When a surface O atom (bonded to H and Hf, and to Ti of the adsorbate; level with the adsorbate-free surface's top heavy atom; one of 2 alike) beside intact adsorbed TiI4 on amorphous HfO2 with 6.7 OH per nm² (coverage 0.84 per nm²) is calculated with HSE06 ΔSCF on r2SCAN+rVV10 geometries (remark: its lab check passed, but had no case like this; one small patch, and a learned potential made the glass), the O 1s BE (vs. E_vac of the adsorbate-free surface, one-point calibration to experiment) is 536.25 eV and the XPS chemical shift of O 1s from the substrate component is 1.90 eV.
When HCHO* dissociation to CH2* and O* on the Mo(110) surface with 2.3 preadsorbed EtCp ligands per nm² (slab area 1.75 × 10⁻¹⁴ cm² per cell) is calculated with optB88-vdW//rev-vdW-DF2 (remark: the same calculation in rev-vdW-DF2 missed its lab check on clean surfaces' barriers), the activation energy from the adsorbed reactant is 0.47 eV and the Ea of the reverse step, with the products adsorbed apart as the reference is 1.96 eV.
We ran GGA-PBEsol on an adsorbed cobalt cluster of 6 atoms on clean RuAl(110) (lowest-energy flat-lying configuration) and found that its closest Co···Co contact within the cluster is 2.29 Å, its shortest bond length to surface Ru is 2.31 Å, its qB(cluster) is -0.94 e, its net spin magnetisation of the cluster by Hirshfeld partitioning is 11.0 μB and its cluster/support interaction energy with the isolated cluster kept at its adsorbed geometry (positive for attraction) is 15.20 eV.
We ran rev-vdW-DF2 on the reaction Ru(CH2CHCHCH2)(PhEt)* → Ru(CH2CHCCH2)(PhEt)* + H* on Ru(10-15) precovered with 11.8 H per nm² (1.69 nm² cell, PhEt: ethylbenzene) (remark: this method missed its lab check on clean surfaces' barriers) and found that its transition-state energy relative to the gas-phase reactant is -2.27 eV.
We ran LAK on r2SCAN geometries on P63mc 4H-SiC with 6.25% S occupancy of the Si sublattice (3.0×10²¹ cm⁻³) (periodically repeated neutral dopants, k site coordinated by 4 C, r2SCAN lattice constants of the pristine host, site symmetry m, no SOC) (remark: not checked against measurements; other states lie between the host-like edges) and found that its calculated ΔEg on doping (host-like band edges) is -0.103 eV.
We ran r2SCAN+rVV10 on an isolated Co adatom on Al(111) whose top layer contains Zr at a fraction of 1/4 (remark: not checked against measurements; the adatom is metastable, as it's lower once it enters or rearranges the surface; functionals disagree on its spin; the added element's arrangement is assumed) and found that its minimum activation energy for surface diffusion by hopping is 0.292 eV.
When an O atom (bonded to 4 In; 3.43 Å from the defect) at an O vacancy (charge +2; the missing O was bonded to 2 In and 1 Zn; nearest metals Zn at 1.9 Å, In at 2.2 Å, In at 2.3 Å, In at 3.2 Å and In at 3.5 Å) in a-InGaZnO (In:Ga:Zn = 10:1:1) is calculated with r²SCAN (remark: such values missed their lab check; a learned potential made the glass), the nuclear quadrupole coupling constant C_Q of ¹⁷O is 3.09 MHz and the ηQ is 0.22.
When an In atom (neighbours O at 2.17, 2.20, 2.20, 2.23, 2.30 and 2.45 Å; nearest metal In at 3.03 Å) in amorphous ternary oxide containing indium and zinc in a mole ratio of 1 to 1 (melt-quench model no. 5, without defects) is calculated with r²SCAN (remark: not checked against measurements; a learned potential made the glass), the In 1s binding energy shift without final-state effects, relative to the In average in the defect-free film is 0.50 eV.